Simulation summary

BaSr<sub>2</sub>PbS<sub>4</sub> (space group Imma, orthorhombic) | r2SCAN+rVV10 | electron mass (along b) 0.36 m_e | electron mass (along a) 0.39 m_e | electron mass (along c) 1.4 m_e
ScRuH<sub>3</sub> (space group Cmc2<sub>1</sub>, orthorhombic) | DFT (r2SCAN) | electron mass (along a) 0.23 m_e | electron mass (along c) 4.6 m_e | electron mass (along b) 14 m_e
CaFe<sub>2</sub>O<sub>4</sub> (space group Pnma, orthorhombic) | r2SCAN+U | electron mass (along b) 0.91 m_e | electron mass (along a) 23 m_e
Y2MoTe3O12 (space group Pnma) | r2SCAN+rVV10 | electron mass (along b) 0.99 m_e | electron mass (along c) 3.1 m_e | electron mass (along a) 44 m_e